When a Zn atom (bonded to 4 O at 1.94 to 2.04 Å) in amorphous In-Ga-Zn-O (In:Ga:Zn = 3:1:2) (defect-free, quenched sample 4) is calculated with r²SCAN with semicore states (remark: such values missed their lab check; a learned potential made the glass), the C_Q(⁶⁷Zn) is 15.0 MHz. We ran HSE06 on r²SCAN+rVV10 geometries on HfO2 in the tetragonal P42/nmc structure with Ba replacing 3.12% of the cations, charge-balanced by vacancies on 1.56% of the O sites (clamped to the polar phase's (001) plane at -1% biaxial strain, in its own lowest orientation, one quasi-random Hf31BaO63 cell) (remark: not checked against measurements; the tetragonal cell is distorted, and is tetragonal only on average) and found that its HOMO energy relative to the polar Pca2_1 film, anion-aligned is -0.03 eV and its ΔE_C relative to the polar Pca21 film (aligned at the anions) is 0.23 eV. When a Ga dangling bond (backed by three N) with added H near the interface of Al2O3 on Al0.25Ga0.75N(0001) (0.8 Å into the Al0.25Ga0.75N from interface 1, the Ga face, (0001), of Al0.25Ga0.75N against Al2O3) is calculated with HISS (remark: one site in one model; a lower structure may be missing; not checked against measurements), the energy required to remove the H atom to a free neutral atom at fixed defect charge 0 is 3.36 eV, the energy released on binding a free H atom with the Fermi level in the middle of the Al0.25Ga0.75N band gap is 2.17 eV and the energy released on binding a free H atom with the Fermi level at the bottom of the Al0.25Ga0.75N conduction band is 2.75 eV. When a perovskite cell of 8 SrTiO3 units with 4 of its strontium atoms replaced by barium (one quasi-random cell, (111) film at +2% biaxial strain, space group Cc) is calculated with DFT (LDA) (remark: not checked against measurements; for one orientation of the dopants), the strain energy E_strain relative to the zero-stress cell is 49.2 meV per formula unit and the ½(σ_11 + σ_22) in the film plane (positive when tensile) is 6.3 GPa. We ran transition-state theory with Eckart tunneling on r²SCAN-D4//ωB97X-D3(BJ) on the gas-phase reaction HfCpCl3 + SiH3NHSiH3 → Hf(N(SiH3)2)Cl3 + CpH (second reactant: a molecular model of an imide bridge; surface modeled: silicon nitride) (remark: not checked against measurements; another of the model's groups binds in the highest saddle, which may lie too low) and found that its log₁₀[k_∞(100 °C)/(cm³ molec⁻¹ s⁻¹)] is -31.0, its log₁₀[k_∞(200 °C)/(cm³ molec⁻¹ s⁻¹)] is -28.1, its log₁₀[k_∞(300 °C)/(cm³ molec⁻¹ s⁻¹)] is -26.0 and its log₁₀[k_∞(400 °C)/(cm³ molec⁻¹ s⁻¹)] is -24.5. We ran r²SCAN-D4//ωB97X-D3(BJ) on the gas-phase ion-pair formation e⁻ + GeH2(thf) → GeH(thf)⁺ + H⁻ + e⁻ (thf: tetrahydrofuran) (remark: not checked against measurements) and found that its thermodynamic threshold energy at 0 K is 8.19 eV. When NiCp(NO) adsorbed on Al/Ni-terminated NiAl(110) is calculated with detailed balance with unit sticking on rev-vdW-DF2 (remark: this method missed its lab check on binding energies), the log10(k_des/s⁻¹) at 200 °C is -4.4, the log10(k_des/s⁻¹) at 300 °C is -0.6 and the log10(k_des/s⁻¹) at 400 °C is 2.1. When the reaction Ru(chd)* → Ru(cyclo[CH2CHCHCHCHCH])* + H* on Ru(10-15) (chd: 1,3-cyclohexadiene) is calculated with optB88-vdW//rev-vdW-DF2 (remark: the same calculation in rev-vdW-DF2 missed its lab check), the barrier height from the adsorbed reactant to the transition state is 0.30 eV. When Li2Si (R-3m) (r2SCAN structure) is calculated with DFT-HSE06, the ballistic conductance per unit area across the (0001) plane is 0.190 ×10¹⁵ S/m², the ballistic conductance per unit area across the (10-10) plane is 0.387 ×10¹⁵ S/m², the ballistic conductance per unit area across the (11-20) plane is 0.381 ×10¹⁵ S/m² and the ballistic conductance per unit area across the (10-11) plane is 0.381 ×10¹⁵ S/m². When the reaction MoO2Br2 → MoO2Br* + Br* at a full inhibitor layer of acetylacetone (enol) (bound by Hacac → C5H7O2* + ½ H2; 3.4 per nm²), less one molecule per cell, on TiN(100) (clean surface) (1.78 nm² cell, gas at 10 Pa) is calculated with transition-state theory on optB88-vdW//r²SCAN+rVV10 (remark: not checked against measurements; from a constrained structure, not a true saddle; the adsorbed precursor is ionized, so this holds only at about one per cell; the top may be a constrained point on the way into the layer; with estimated vibrations), the log10 of the net rate per site in s⁻¹ at 250 °C, ignoring competing reactions is 4.1, the log10 of the net rate per site in s⁻¹ at 400 °C, ignoring competing reactions is 4.0 and the log10 of the net rate per site in s⁻¹ at 550 °C, ignoring competing reactions is 3.8. We ran HSE06-D3//r²SCAN+rVV10 on hexafluorobutadiene adsorbed on a free monolayer of MoS2, with one top S in 16 missing (coverage 0.72 per nm², intact) (remark: not checked against measurements) and found that its E_ads (negative for stable adsorption) is -0.51 eV. When the reaction Co(acac)2(g) + Si2H6(g) → CoSi2(s) + CH3CHCHC(CH3)O(g) + CH3CCH(g) + HCHO(g) + CO(g) + 2 H2(g) + H2O(g) (acac: acetylacetonate) is calculated with rev-vdW-DF2 (remark: this method missed its lab check, putting depositions too far uphill), the reaction energy without zero-point or thermal corrections is 2.04 eV, the ΔG at 200 °C with each gas at 1 bar is -1.72 eV, the ΔG at 300 °C with each gas at 1 bar is -2.45 eV and the ΔG at 400 °C with each gas at 1 bar is -3.17 eV. When interstitial Mn in diamond-cubic Ge (Fd-3m) (in its lowest form at each charge) is calculated with DFT-HSE06, the V_rel (q = +1, E_F = VBM) is 12.4 Å3, the trace of the relaxation volume tensor for q = +1, E_F at the CBM is 20.5 Å3, the rate of change of the formation energy with equibiaxial tensile strain in (001), charge +1, Fermi level at the top of the valence band is -73 meV/%, the dE_f/dε for uniaxial stress ∥ [110] (ε > 0 in tension, q = +1, E_F = E_VBM, min. over orientations) is -42 meV/% and the maximum strain derivative of the defect formation energy over orientations, uniaxial tension along [110], charge state +1, Fermi level at the VBM is -29 meV/%. When the reaction O-H* + O-Si(SiCl3)Cl2* → (O)2Si(SiCl3)Cl* + HCl (later ligand exchange; following O-H* + Si2Cl6 → O-Si(SiCl3)Cl2* + HCl; the grafted Si is bonded to one O of the surface; SiCl3 = trichlorosilyl) on non-crystalline SiO2 with 4.1 surface OH per nm² (1.45 nm² cell) is calculated with r²SCAN+rVV10 (remark: not checked against measurements; may be largely strain; one patch of a glass that a learned potential made), the reaction energy including product desorption is 1.05 eV, the energy of reaction to the adsorbed products (desorption not included) is 0.75 eV and the energy cost of desorbing the gaseous product from the surface is 0.30 eV. When a Si dangling bond (backed by three Si, a model of the Pb1 centre) near the interface of structural model 2 of the Si(001)/SiO2 interface (1.1 Å into the Si from interface 2, total charge 0, reaction: Si• + H2 → Si-H + H) is calculated with r²SCAN+rVV10 (remark: one path at one site in one model; the released atom ends up bonded, not free; the same calculation in HSE06 missed its lab check), the E_a (forward) is 0.98 eV, the back-reaction barrier, E_b,rev is 0.59 eV and the ΔE_rxn is 0.39 eV. We ran LAK on r²SCAN geometries on an O atom (bonded to 4 In; 3.80 Å from the defect) at an O vacancy holding one H (charge -1; as H on metal; the missing O was bonded to 3 In and 1 Zn; nearest metals In at 1.9 Å, In at 2.2 Å, In at 2.2 Å, In at 2.4 Å and Zn at 2.9 Å) in amorphous In-Ga-Zn oxide (In:Ga:Zn = 4:2:3) (remark: such values missed their lab check; a learned potential made the glass; it may ionize in a larger cell; metals trap two of the electrons, and in HSE06 such forms are almost never as stable as charge +1) and found that its ¹⁷O QCC (C_Q) is 1.63 MHz.